Simulation summary

- W4V2CN (space group P-3m1): HSE enthalpy of formation 0.2 eV/atom
- ordered Ba0.5Ca0.5As (space group P-6m2): r²SCAN enthalpy of formation -1.3 eV/atom
- Ba4Tl3InBi4 (space group Cm): r2SCAN+D4 (remark: doubtful: it includes the strain energy of another functional's geometry) enthalpy of formation -0.7 eV/atom
- AgNiSb2 (space group P-3m1): r²SCAN enthalpy of formation -0.1 eV/atom
- Li2Pb2PSb (space group R3m): AM05 enthalpy of formation -0.1 eV/atom
- K2MgBrClI2 (space group Immm): GGA-PBEsol enthalpy of formation -1.7 eV/atom
- CoFeSb (space group P4/nmm): GGA-PBEsol enthalpy of formation 0.0 eV/atom
- PbSn5Te6 (space group C2/m): SG4 enthalpy of formation -0.3 eV/atom